First-principles data

formula; symmetry; functional; remark; average high-frequency dielectric constant; long-wavelength refractive index n_∞ averaged over polarisation directions
Cs2Pt2NiSe4; Fmmm; HLE16; doubtful; 5.834; 2.416
Ga4Al2As3P3; C2; r2SCAN meta-GGA; -; 9.418; 3.069